Calculated properties

Within HSE06@PBE, the (112̄0) MgZnTe₂ surface (No. 156) (8.8 Å thin film) is found to have a computed band gap of 3.07 eV.